Task: estimate the r2SCAN+D3(BJ) result for Pb substituting for Na (site 1 of 2) in KNa2LaCl6 (R3) (1 in 6) (remark: doubtful: it includes the strain energy of another functional's geometry).
Answer: substitution energy 3.64 eV

Task: estimate the DFT-HSE06 result for Sb_Se (5-fold site) in RbKFe2Se4 (#5) (1 in every 16 substituted).
Answer: substitution energy 2.36 eV

Task: estimate the DFT-HSE06 result for Hf substituting for Sc in ScPdNiGa (F-43m) (1 in 8).
Answer: substitution energy 0.38 eV

Q: What does r2SCAN+rVV10 give for Sc_Zr in AgFeZr2F11 (#12) (1 in every 4 substituted)?
A: The substitution energy is -0.35 eV.

Q: What does DFT-r2SCAN give for I_Se in CsCo2Se2 (#139) (1 in every 10 substituted) (remark: doubtful)?
A: The substitution energy is 0.57 eV.

Task: estimate the r2SCAN+rVV10 result for B_Si in wurtzite-stannite Cu2ZnSiSe4 (1 in every 4 substituted).
Answer: substitution energy 1.06 eV

Q: What does r2SCAN+D3(BJ) give for Te substituting for S in Ag2HgSiSSe3 (Cm) (1 in 4)?
A: The substitution energy is 0.92 eV.

Q: What does DFT-r2SCAN give for Zr_Ti (next to 3 Al, 12 Mn and 1 Ti) in Ti3Mn8Al (#156) (1 in every 9 substituted)?
A: The substitution energy is 0.42 eV.

Q: What does DFT-HSE06 give for Pt_Ir (next to 1 Co and 6 La) in La6Ir2CoAu (#146) (1 in every 6 substituted) (remark: doubtful: it includes the strain energy of another functional's geometry)?
A: The substitution energy is -0.72 eV.

Task: estimate the PET-OMat-S+D3(BJ) (machine-learned potential) result for V substituting for Sn (site 2 of 2) in SnS2 (R-3m) (1 in 12).
Answer: substitution energy -0.40 eV

Q: What does PET-OMat-S (machine-learned potential) give for Zn_Mg in Mg2TaPt3 (#123) (1 in every 8 substituted)?
A: The substitution energy is 0.42 eV.

Task: estimate the DFT-r2SCAN result for Ni_Ir in L10 NbIr (1 in every 16 substituted).
Answer: substitution energy 0.86 eV

Q: What does DFT-HSE06 give for Ga_Si (site 3 of 3) in Sc2CoPt3Si4 (#115) (1 in every 16 substituted) (remark: doubtful: it includes the strain energy of another functional's geometry)?
A: The substitution energy is 0.86 eV.

Q: What does r2SCAN+SOC give for As_Ge (site 1 of 6) in Ge11Si (#5) (1 in every 44 substituted) (remark: doubtful: it includes the strain energy of another functional's geometry)?
A: The substitution energy is 0.47 eV.

Task: estimate the vdW-DF2 result for Hf_Zr in Zr2Pd9Cu (#123) (1 in every 4 substituted) (remark: doubtful: it includes the strain energy of another functional's geometry).
Answer: substitution energy -0.09 eV

Q: What does mBEEF give for Br_S (site 2 of 8) in MoVSn2S8 (#156) (1 in every 32 substituted) (remark: doubtful: it includes the strain energy of another functional's geometry)?
A: The substitution energy is -0.39 eV.

Q: What does DFT-HSE06 give for Y_Ba (9-fold site) in Ba5Al5P (#187) (1 in every 15 substituted) (remark: doubtful: it includes the strain energy of another functional's geometry)?
A: The substitution energy is 0.43 eV.

Task: estimate the mBEEF result for Si_P (next to 1 La, 2 Sc and 3 Y) in LaY2ScP4 (#10) (1 in every 16 substituted) (remark: doubtful: it includes the strain energy of another functional's geometry).
Answer: substitution energy 2.85 eV

Q: What does PET-OMat-S (machine-learned potential) give for Si_As in InAl2P2As (#186) (1 in every 8 substituted)?
A: The substitution energy is 1.35 eV.

Task: estimate the AM05 result for Mo_W in WAl3 (#25) (1 in every 8 substituted) (remark: doubtful: it includes the strain energy of another functional's geometry).
Answer: substitution energy -0.39 eV

Q: What does PET-MAD-S 1.6 (machine-learned potential) give for Pd_Al (site 2 of 2) in D022 TiAl3 (1 in every 27 substituted)?
A: The substitution energy is -0.36 eV.

Q: What does rMS-RPBEl give for Fe_Cr (8-fold site) in Mo4Cr3 (#139) (1 in every 15 substituted) (remark: doubtful: it includes the strain energy of another functional's geometry)?
A: The substitution energy is 0.25 eV.

Q: What does SevenNet-l3i5 (machine-learned potential) give for H_O (site 1 of 2) in CdBi2PbO6 (#146) (1 in every 24 substituted)?
A: The substitution energy is 2.51 eV.

Task: estimate the TM result for P_C (site 1 of 4) in Hf5ZrC4N2 (#156) (1 in every 16 substituted) (remark: doubtful: it includes the strain energy of another functional's geometry).
Answer: substitution energy 1.71 eV